formula, space group, theory, calculated lowest direct bandgap [eV]
W2HI2Br3, Cm, r2SCAN+U+rVV10, 3.06